compound	symmetry	case	theory	remark	result
AuSn4	-	(001)-oriented slab, t ≈ 10 Å, outermost Sn atoms replaced with Ag	optB86b-vdW	-	density of electronic states g(E) within roughly 0.2 eV on either side of the Fermi level 0.458 states/eV per atom
VCo2Ni3	Cm, No. 8	-	SevenNet-0 (machine-learned potential)	-	shear sound speed (polycrystalline) 2.541 km s⁻¹; ΘD (elastic) 383.4 K
(110)-oriented Zr3TaSi2 surface	Fmm2, No. 42	thickness t = 11.3 Å	DFT (PBEsol)	-	surface energy γ 2.41 J/m²
(100)-oriented Y8IrZn2 surface	C2/m, No. 12	thickness t = 8.4 Å	vdW-DF	-	density of electronic states g(E) within roughly 0.2 eV on either side of the Fermi level 1.245 states/eV per atom
PbS2	-	(010)-oriented slab, t ≈ 10 Å, outermost Pb atoms replaced with Mn	r2SCAN meta-GGA	-	CBM depth below vacuum 4.61 eV
(100)-oriented CaRuRhC2 surface	I-4m2, No. 119	thickness t = 14.8 Å	rev-vdW-DF2	doubtful: it includes the strain energy of another functional's geometry	surface energy γ 1.68 J/m²
ordered GaTe0.25Se0.75	P21/m, No. 11	neutral v_Ga defect (site 1 of 4), supercell of 32 atoms	r2SCAN+D3(BJ)	-	average outward relaxation of the first-neighbor shell around the defect -0.268 Å; maximum change in position of a host atom 1.197 Å
Sr2IrO3	-	(100)-oriented slab, approximately 7 Å thick, indexed in the ordered unit cell, with Cu on the outermost Ir sites	r2SCAN meta-GGA	-	calculated band gap 0.00 eV
Nb2MoAlC2	P3m1, No. 156	neutral v_Al defect (next to 6 Al and 6 Nb), supercell of 48 atoms	vdW-DF2	-	density of electronic states g(E) within roughly 0.4 eV on either side of the Fermi level 0.468 states/eV per atom
(10-10)-oriented TiRhAs surface	P-62m, No. 189	thickness t = 22.3 Å	r2SCAN meta-GGA	-	calculated band gap 0.00 eV
Pt2Pd4GeSi2	P1	Cu substituting for Pt (3-fold site), 1 in 6	DFT (PBEsol)	-	lattice parameter a 3.467 Å; lattice constant b 6.525 Å; c-axis lattice parameter 6.549 Å; average nearest-neighbor distance at the 3-coordinate dopant site 2.640 Å; relative change in mean atomic volume -0.647 %
ScHfAg4	P4/mmm, No. 123	neutral v_Sc defect, supercell size: 24 atoms, reference: pure elements	DFT (PBEsol)	-	E_form 2.84 eV
Co2B	I4/mcm, No. 140	Sb_Co defect, 1 out of 16	r2SCAN meta-GGA	-	lattice parameter a 5.020 Å; c-axis lattice parameter 4.266 Å; average nearest-neighbor distance at the 15-coordinate dopant site 2.556 Å; relative change in mean atomic volume 4.151 %
marrite (AgPbAsS3)	-	(001) surface, thickness t = 10.9 Å	HISS+SOC	doubtful: it includes the strain energy of another functional's geometry	surface energy γ 0.26 J/m²
Sr2Ir2GaSi	P4mm, No. 99	neutral Ir_Ga defect, supercell of 24 atoms	r2SCAN+SOC	-	density of electronic states g(E) within roughly 0.4 eV on either side of the Fermi level 0.439 states/eV per atom
U3Fe2NiAl3	P-62m, No. 189	Zn_Al defect, 1 out of 9	DFT (PBEsol)	doubtful	lattice parameter a 6.518 Å; c-axis lattice parameter 3.904 Å; average nearest-neighbor distance at the 12-coordinate dopant site 2.815 Å; relative change in mean atomic volume -0.541 %
(101)-oriented FeRh4 surface	I4/mmm, No. 139	thickness t = 7.9 Å	HSE06 hybrid DFT	not the ground state	total magnetic moment per atom 0.93 μB/atom
DyTl3	Pm-3m, No. 221	-	HSE12s	doubtful: the cells may be in different spin or electronic states, so their differences needn't come from the stated change	density of electronic states g(E) within roughly 0.4 eV on either side of the Fermi level 0.938 states/eV per atom; spin polarisation near the Fermi level -53.06 %; largest atomic spin magnetic moment 4.265 Bohr magnetons
Ca3MnN4	Pmn21	Na substituting for Ca (site 1 of 2), 1 in 12	r2SCAN meta-GGA	-	lattice parameter a 7.592 Å; lattice constant b 6.300 Å; c-axis lattice parameter 5.145 Å; average nearest-neighbor distance at the 5-coordinate dopant site 2.577 Å; relative change in mean atomic volume -0.385 %
Ni3InBi	P-6m2, No. 187	-	DFT (PBEsol)	-	frequency of the lowest Γ-point optical mode (negative values denote imaginary frequencies) 62.46 cm⁻¹
Mg3Cd3S4Te2	Pm, No. 6	neutral Cd_Mg defect (site 1 of 3), supercell size: 48 atoms, reference: pure elements	vdW-DF-cx	doubtful: it includes the strain energy of another functional's geometry	E_form 1.47 eV
MgHgZn2TeSe3	P1, No. 1	-	DFT (PBEsol)	-	Voigt–Reuss–Hill shear modulus 19.36 GPa; aggregate Young's modulus Y (VRH) 51.73 GPa; maximum zone-centre vibrational frequency of the computational cell 276.9 cm⁻¹; E_mix (ref. MgHgZn2Te4 and MgHgZn2Se4, both I-4) 8.846 meV atom⁻¹; VRH Poisson's ratio 0.336; speed of sound (longitudinal, polycrystalline) 3.704 km s⁻¹
Mg5Pt6Ni	Immm, No. 71	-	DFT (PBEsol)	-	density of electronic states g(E) within roughly 0.4 eV on either side of the Fermi level 0.498 states/eV per atom
MnPdAl2	P4/mmm, No. 123	-	DFT-LDA	doubtful: it includes the strain energy of another functional's geometry	heat of formation -0.54 eV atom⁻¹